Simulation summary

surface-hydroxylated m-HfO₂(-111) (2.3 OH_t and 2.3 OH_br per nm²), surface O atom (bonded to 2 Hf, and to Ta of the adsorbate; 0.6 Å below the adsorbate-free surface's top heavy atom) beside intact adsorbed TaCl5, 0.76 nm⁻² coverage by PBEsol ΔSCF on r2SCAN+rVV10 geometries (remark: its lab check passed, but had no case like this; a bond of the surface opens) → core-level O 1s binding energy (from the vacuum level of the adsorbate-free surface, calibrated to one measured line) 535.96 eV, core-level O 1s binding-energy shift (relative to the substrate's own line) 0.61 eV
(0001) surface of α-quartz (SiO₂) with 9.7 geminal silanol groups per nm², surface O atom (bonded to H, and to C of the adsorbate; donating an H bond to O; 1.0 Å above the adsorbate-free surface's top heavy atom) beside reacted HCHO (turned into CH3O2 (with OH from the slab, on Si)), 0.70 nm⁻² coverage by PBEsol ΔSCF on r2SCAN+rVV10 geometries (remark: its lab check passed, but had no case like this; other products may be lower) → core-level O 1s binding energy (from the vacuum level of the adsorbate-free surface, calibrated to one measured line) 538.48 eV, core-level O 1s binding-energy shift (relative to the substrate's own line) 0.50 eV
hydroxylated monoclinic ZrO₂(-111) slab carrying 2.3 terminal OH groups, 2.3 bridging OH groups and 2.3 H₂O molecules per square nanometer of surface, surface O atom (bonded to 3 Zr; 2.3 Å below the surface's top heavy atom; one of 6 alike) by r2SCAN ΔSCF on r2SCAN+rVV10 geometries (remark: its lab check passed, but had no case like this) → core-level O 1s binding energy (from the vacuum level, calibrated to one measured line) 534.16 eV, core-level O 1s binding-energy shift (relative to the substrate's own line) -0.35 eV, initial-state part of the O 1s shift (relative to the substrate's own line) -0.54 eV, final-state (screening) part of the O 1s shift (relative to the substrate's own line) 0.19 eV
non-crystalline Al₂O₃ carrying 7.2 OH per nm² of surface, surface O atom (bonded to H and Al; level with the surface's top heavy atom; one of 2 alike) by HSE06 ΔSCF on r2SCAN+rVV10 geometries (remark: one small patch, and a learned potential made the glass; the surface is metastable, as it has a lower form) → core-level O 1s binding energy (from the vacuum level, calibrated to one measured line) 536.29 eV, core-level O 1s binding-energy shift (relative to the substrate's own line) 0.30 eV
Ru(0001), with a quarter layer of O in hcp hollows (2×2), O atom (bonded to C) of intact adsorbed CO, coverage 0.99 per nm² by PBEsol ΔSCF on r2SCAN+rVV10 geometries → core-level O 1s binding energy (from the Fermi level, calibrated to one measured line) 531.87 eV